Calculated properties

- cubic indium(III) nitride, gold replacing indium, 1 in 27: HSE06 (remark: doubtful) substitution energy 5.1 eV